{"formula": "Al5Co6Mn", "sg": "Cmmm", "case": "(110) face", "xc": "r2SCAN meta-GGA", "surface energy [J/m²]": 2.5}
{"formula": "BiO4Sc", "sg": "I41md", "case": "(100) face", "xc": "r2SCAN+rVV10", "surface energy [J/m²]": 1.2}
{"formula": "MoCd11As24", "sg": "P2", "case": "(010) surface", "xc": "r2SCAN+rVV10", "surface energy [J/m²]": 0.7}
{"formula": "Mn3Te4Zn", "sg": "P-43m", "case": "(110) face", "xc": "r2SCAN+rVV10", "surface energy [J/m²]": 0.5}
{"formula": "RbTe2Y", "sg": "P63/mmc", "case": "(10-12) face", "xc": "r2SCAN+rVV10", "surface energy [J/m²]": 0.5}
{"formula": "GeSiTi", "sg": "Cmcm", "case": "(131) face", "xc": "r2SCAN meta-GGA", "surface energy [J/m²]": 1.4}
{"formula": "CrO6TbTe", "sg": "P-31c", "case": "(10-12) face", "xc": "r2SCAN+U", "surface energy [J/m²]": 1.3}
{"formula": "Au3Sb(NO2)4(NO3)16", "sg": "P-1", "case": "(001) surface", "xc": "r2SCAN+rVV10", "remark": "may be polar", "surface energy [J/m²]": 0.3}
{"formula": "Cu5DyGa7", "sg": "Imm2", "case": "(110) face", "xc": "r2SCAN meta-GGA", "surface energy [J/m²]": 1.0}
{"formula": "B36PtSc8Ti9", "sg": "R-3m", "case": "(10-14) face", "xc": "r2SCAN meta-GGA", "surface energy [J/m²]": 3.1}
{"formula": "MgGeO3", "sg": "R3c", "case": "(01-15) surface", "xc": "r2SCAN meta-GGA", "surface energy [J/m²]": 1.5}
{"formula": "Ge2Se6Si", "sg": "I-42d", "case": "(114) face", "xc": "r2SCAN+rVV10", "surface energy [J/m²]": 0.7}
{"formula": "CTaV2", "sg": "Cm", "case": "(100) face", "xc": "r2SCAN meta-GGA", "surface energy [J/m²]": 2.1}
{"formula": "Al12LaN24Sc11", "sg": "Pm", "case": "(12-1) face", "xc": "r2SCAN meta-GGA", "surface energy [J/m²]": 1.6}
{"formula": "AlGaMgO4", "sg": "Imma", "case": "(001) face", "xc": "r2SCAN meta-GGA", "remark": "may be polar", "surface energy [J/m²]": 2.3}
{"formula": "hexagonal perovskite Ba5Nb4O15", "case": "(01-13) face", "xc": "r2SCAN meta-GGA", "surface energy [J/m²]": 0.8}
{"formula": "Al2Cd5Te8", "sg": "I-4m2", "case": "(100) face", "xc": "r2SCAN+rVV10", "surface energy [J/m²]": 0.4}
{"formula": "MoSi", "sg": "P4/nmm", "case": "(103) face", "xc": "DFT (PBEsol)", "surface energy [J/m²]": 2.8}
{"formula": "BiCu8Ga7O16", "sg": "C2/m", "case": "(120) face", "xc": "r2SCAN meta-GGA", "surface energy [J/m²]": 0.5}
{"formula": "GaLu8O24Y7", "sg": "P-3m1", "case": "(01-12) face", "xc": "r2SCAN meta-GGA", "surface energy [J/m²]": 1.8}
{"formula": "ScPtCd", "sg": "Cmcm", "case": "(001) surface", "xc": "r2SCAN meta-GGA", "surface energy [J/m²]": 1.2}
{"formula": "IPrRh", "sg": "P-3m1", "case": "(0001) face", "xc": "r2SCAN+rVV10", "surface energy [J/m²]": 0.1}
{"formula": "VNi7Si16", "sg": "Fm-3m", "case": "(110) surface", "xc": "r2SCAN meta-GGA", "surface energy [J/m²]": 1.3}
{"formula": "TaSi15B8P8", "sg": "C2", "case": "(011) surface", "xc": "r2SCAN meta-GGA", "remark": "may be polar", "surface energy [J/m²]": 1.7}